Q: What does r²SCAN give for pyrochroite MnO$_2$H$_2$?
A: The shear modulus is 29 GPa and the elastic modulus is 73 GPa.

Task: estimate the an optimally tuned hybrid (PBE-based, with a spin-orbit correction) result for SnGe$_2$O$_6$ (C2/c).
Answer: calculated E$_g$^dir − E$_g$ (optimally tuned hybrid) 0.11 eV